{"formula": "SrCaMgPAs", "sg": "Cmc21", "xc": "PBEsol", "lowest zone-center optical phonon frequency (negative if imaginary) [cm-1]": 80.34}
{"formula": "GeO2", "sg": "I-4m2", "xc": "r2SCAN+D3(BJ)", "static relative permittivity": 4.7, "experiment": "GeO2 (phase not stated): static permittivity = 7.44 (in the basal plane, 298 K, infrared)"}
{"formula": "Hg3Zn3Se4Te2", "sg": "Cm", "xc": "PET-OMat-S (machine-learned potential)", "E_f [eV/atom]": -0.37}
{"formula": "Ta2Ir", "sg": "I4/mmm", "case": "on the lattice of Zr2Ir", "xc": "r²SCAN", "remark": "without LO-TO splitting", "maximum zone-center phonon frequency (no LO-TO splitting) [cm-1]": 130}
{"formula": "Hf3Mn2In", "sg": "Cmmm", "xc": "r2SCAN+rVV10", "remark": "doubtful: a missing or small moment may come from starting with too little spin, or none", "E_f [eV/atom]": -0.04}
{"formula": "Mg2SiGeSb4", "sg": "I-4", "xc": "TM", "E_f [eV/atom]": 0.00}
{"formula": "Pb2BiNbO6", "sg": "P4/mmm", "xc": "PBEsol", "lowest zone-center optical phonon frequency (negative if imaginary) [cm-1]": -218.6}
{"formula": "BaScIn2", "sg": "P4/mmm", "xc": "PBEsol", "E_f [eV/atom]": -0.45}
{"formula": "YPt3P", "sg": "I4mm", "xc": "rev-vdW-DF2", "volume per atom [Å3/atom]": 17.4}
{"formula": "In3Ga2N4As", "sg": "R3m", "xc": "SevenNet-l3i5 (machine-learned potential)", "lowest zone-center optical phonon frequency (negative if imaginary) [cm-1]": 44.02}
{"formula": "Li10N3Br", "sg": "P-6m2", "case": "-1% biaxial strain in the (0001) plane", "xc": "PBEsol", "remark": "without LO-TO splitting", "maximum zone-center phonon frequency (no LO-TO splitting) [cm-1]": 701}
{"formula": "rocksalt hafnium monocarbide", "sg": "Fm-3m", "xc": "LDA", "volume per atom [Å3/atom]": 11.9}
{"formula": "Fr4K2IBr5", "sg": "Cm", "xc": "r2SCAN+D3(BJ)", "Fr2KI3–Fr2KBr3 mixing energy (P-3m1 endmembers as reference) [meV atom⁻¹]": 2.762}
{"formula": "BeZnSe2", "sg": "P-4m2", "xc": "PBEsol", "lowest zone-center optical phonon frequency (negative if imaginary) [cm-1]": 98.77, "mean phonon thermal conductivity κ_ph at a temperature of 300 K [W/m-K]": 22.93, "phonon thermal conductivity κ_ph in the plane normal to c at 300 K [W/m-K]": 24.86, "phonon thermal conductivity along the c-axis at 300 K [W/m-K]": 19.05, "average κ_L at 300 K (isotopically pure) [W/m-K]": 25.59}
{"formula": "Sr4PbS5", "sg": "I4/m", "xc": "PBEsol", "B_0 [GPa]": 55}
{"formula": "PbZn4SSe4", "sg": "R3m", "case": "on the lattice of CdZn4SSe4", "xc": "GW (G0W0@PBE)", "calculated band gap [eV]": 1.18}